{"formula": "ordered Mg0.75Zn0.25Rh", "sg": "R-3m, #166", "xc": "r2SCAN meta-GGA", "hyperbolic window width [eV]": 0.00, "average interband dielectric loss factor ε″ over the 800–2500 nm band": 19}